Simulation summary

Cs3KAu2H6 (space group P-3m1) by r²SCAN+rVV10 → E(VB) − E(VB−1) 0.35 eV